the reaction CH3OH* → CH3O* + H* on Mo(321) precovered with 1.8 acac per nm², 1.67 nm² cell, acac: acetylacetonate | optB88-vdW//rev-vdW-DF2 (remark: not checked against measurements; the layer has a lower arrangement that the search missed) | energy of reaction with all species adsorbed separately: -1.74 eV
substitutional S on the O site near the interface of amorphous Al2O3 on monolayer MoS2, 1.4 Å deep in the a-Al2O3 layer measured from interface 1, bonded to 3 Al | TASK (remark: one site in one model; shallow levels aren't counted) | charge state of lowest formation energy for EF from Ev to Ec of monolayer MoS2: 0.00 e
MoC (space group P-6m2), Mn migration by the vacancy mechanism, on C's site, paired with a vacancy of C | RPBE on r²SCAN geometries (remark: not checked against measurements) | vacancy–solute binding energy, positive for attraction: 0.26 eV
cobalt disilicide (CoSi2) (space group Fm-3m, No. 225), added Zn atom, Co-site kick-out, with the displaced Co kept in the cell | r2SCAN | distance from the Zn defect atom to the nearest Co site of the perfect lattice: 0.01 Å
AlH* dissociation to Al* and H* on Al-terminated Ni2Al3(10-11) | r²SCAN+rVV10//rev-vdW-DF2 (remark: the same calculation in rev-vdW-DF2 missed its lab check) | activation barrier relative to the adsorbed reactant: 0.62 eV
monoclinic HfO2 (space group P21/c), Sn on Hf's site next to Y on Hf's site, charge 0, spin 1/2, about C1 symmetry, nucleus: Hf with 7 O at 2.03 to 2.20 Å, 2.2 Å from the atom with the most spin | PBEsol on HSE06 geometries (remark: the isotropic part lacks core polarization) | A_iso(¹⁷⁷Hf): -8.62 MHz | ¹⁷⁷Hf dipolar HFC A_dip (A∥ = A_iso + 2A_dip): -0.37 MHz
zinc oxide (ZnO), N in an interstitial position, q = +1, S = 2/2, without phonon–carrier scattering, n_def = 1×10²⁰ cm⁻³ | PBEsol (partly with r²SCAN force constants) + T-matrix and Boltzmann transport (remark: the same calculation in r2SCAN missed its lab check on dopants that give free carriers; the defect's scattering is probably a little low; leaves out scattering by the defect's spin or reorientation; from a small supercell, whose images affect the defect strongly; the longest shear waves are probably too slow) | mean phonon-defect scattering rate τ⁻¹ at 0.5 THz from the force-constant perturbation VK alone: 0.021 ns⁻¹ | mean phonon-defect scattering rate τ⁻¹ at 1 THz from the force-constant perturbation VK alone: 0.28 ns⁻¹
α-cristobalite SiO2(101) with 4.9 single silanols per nm², N atom (in a molecule with no bond to the surface; bonded to 2 C and Si; accepting an H bond from O) of intact adsorbed SiH3(NEt2), coverage 0.61 per nm² | r²SCAN on r²SCAN+rVV10 geometries | ground-state Bader charge of N: -1.52 e | Bader charge of N with the core hole (hole charge included): -1.33 e | ΔN_Bader of the adsorbate (core-hole state minus ground state, overestimates charge transfer): 0.10
2H-molybdenum disulfide (space group P6_3/mmc, No. 194), Re on the Mo site, M_tot = 0 μ_B at q = +1, M_tot = 1 μ_B at q = 0 | HSE06 | generalised configuration coordinate offset ΔQ between the +1 and 0 charge states: 2.41 amu^½ Å | peak atomic displacement for the +1/0 charge-state pair: 0.13 Å
cubic lanthanum oxide, W in an interstitial position | r²SCAN with HSE06 band edges (remark: a lower state may be missing; spin-orbit coupling matters here, and is left out; less sure for a partly filled d or f shell; r2SCAN misplaces the host's 4f levels; an unsure finite-size correction; a charge may not be stable; the host's gap may be too narrow) | transition level (5+/4+) above Ev: 2.26 eV | transition level (5+/4+) below Ec: 2.66 eV | transition level (4+/3+) above Ev: 2.43 eV | transition level (4+/3+) below Ec: 2.50 eV
Al(N(CH3)2)3I adsorbed on Al/Cu-terminated θ-CuAl2(101) | rev-vdW-DF2 (remark: this method missed its lab check) | formation energy E_f with respect to solid aluminum and gaseous CH4, NH3, HI and H2: 1.22 eV
α-AlF3(01-12) at its sixfold site, reaction Al* + N2H4(g) → Al(N2H4)* at a top Al atom (originally bonded to 6 F), 1.92 nm² cell | HSE06-D3(BJ)//r²SCAN+rVV10 (remark: not checked against measurements; a state may be metastable) | energy change on ligand uptake: -2.44 eV
amorphous InGaZnO4 with 6.9 OH/nm², band of the rock of CH3 bonded to C (mixed with the C-C stretch of CH3 bonded to C; the 3rd highest in wavenumber of 3 such; 2 modes per cell) at the reacting site after the step O-AlMe(OiPr)* + H2O → O-Al(OH)(OiPr)* + CH4 (earlier: AlMe2(OiPr) monomer binds at O-H and loses Me as CH4), 1.2 nm² surface cell | PBEsol (remark: not checked against measurements; one small patch, and a learned potential made the glass; the product may have lower forms) | infrared intensity I⊥ (per cell, field perpendicular to the surface plane): 0.3 km/mol
TS of the protolysis RhF6(g) + CH3CH(CH3)OH(g) → Rh(CH3CH(CH3)O)F5(g) + HF(g), quartet spin surface | ωB97X-D3(BJ) | r(H–F) for the bond being formed: 0.95 Å | MBO(H···F) for the bond being formed: 0.87
AlN:Sb (P63mc, [Sb] = 1.3×10²¹ cm⁻³, 2.78% of N sites), periodic charge-neutral doping, pristine r2SCAN lattice constants, SOC not included | LAK on r²SCAN geometries (remark: not checked against measurements) | ΔE on doping of the lowest split VBM level: -0.163 eV | SW of the lowest VBM sublevel: 85 % | doping-induced shift of the second-lowest VBM-derived level: 1.497 eV | spectral weight of the second-lowest sublevel of the split valence band edge: 9 %
aluminum nitride (AlN), O–Ga defect pair (O_N–Ga_Al), charge 0, spin 1/2, about Cs symmetry, nucleus: Al with 4 N at 1.87 to 1.90 Å, 3.09 Å from the atom with the most spin, mean of 2 alike | HSE06 (remark: this charge is never the stable one; the isotropic part lacks core polarization) | isotropic ²⁷Al HFCC: 18.5 MHz | ²⁷Al dipolar hyperfine coupling b (A∥ = a_iso + 2b): 1.00 MHz